We ran DFT-HSE06 on Al<sub>2</sub>Ti<sub>6</sub>C in #225 and found that its electronic DOS in a window of about ±0.2 eV centered on the Fermi energy is 0.740 states/eV per atom, its degree of spin polarisation around E<sub>F</sub> is -41.25 % and its maximum local spin moment is 0.266 μ_B. We ran DFT-r2SCAN on WRuN in C2/m and found that its electronic DOS in a window of about ±0.2 eV centered on the Fermi energy is 0.548 states/eV per atom, its polarization-averaged intraband plasma energy is 4.198 eV and its orientation-averaged ρλ product is 11.01 10⁻¹⁶ Ω m². When Ir<sub>3</sub>Nb<sub>2</sub> in #71 is calculated with DFT-r2SCAN, the electronic DOS in a window of about ±0.2 eV centered on the Fermi energy is 0.836 states/eV per atom. We ran LDA (VWN) on AlCuNiTi in #216 (at 8 GPa) and found that its electronic DOS in a window of about ±0.2 eV centered on the Fermi energy is 0.493 states/eV per atom and its ⟨v<sub>F</sub>⟩ is 3.201 10⁵ m/s.